First-principles data

Formula  Space group  System  Theory  Remark  Result
BaAl2O4  P6322  -1.2% biaxial strain in the (0001) plane  MACE-MPA-0 (machine-learned potential)  -  energy relative to the unstrained cell 2.580 meV/atom; mean in-plane stress, positive in tension -2.261 GPa
BaSrFe2O6  P4/mmm  +4.5% shear strain between [001] and [100]  PET-OMat-S (machine-learned potential)  -  energy relative to the unstrained cell 6.837 meV/atom; shear stress 3.872 GPa
NiAg8  I4/mmm  +2.25% shear strain between [001] and [100]  PET-OMat-S (machine-learned potential)  -  energy relative to the unstrained cell 1.036 meV/atom; shear stress 0.877 GPa
wurtzite ZnS  P63mc  +1.2% shear strain between [1-100] and [11-20]  PET-OMAD-S+D3(BJ) (machine-learned potential)  -  energy relative to the unstrained cell 0.268 meV/atom; shear stress 0.396 GPa
BaLuCuFeO5  P4mm  +1.5% strain along [110], no Poisson relaxation  MACE-MPA-0 (machine-learned potential)  not the ground state  energy relative to the unstrained cell 2.743 meV/atom; uniaxial stress, positive in tension 4.329 GPa
Bi8Te3  R-3m  (0001)-plane biaxial strain: -1.5%  GFN1-xTB (tight binding)  -  energy relative to the unstrained cell 2.987 meV/atom; mean in-plane stress, positive in tension -0.985 GPa
ordered In0.5Ga0.5P  P3m1  (0001)-plane biaxial strain: -4.5%  r2SCAN  -  energy relative to the unstrained cell 54.02 meV/atom; mean in-plane stress, positive in tension -8.835 GPa
Ga7As6Sb  R3m  +3% biaxial strain in the (0001) plane, other dimensions held  PBEsol  -  energy relative to the unstrained cell 19.16 meV/atom; mean in-plane stress, positive in tension 4.195 GPa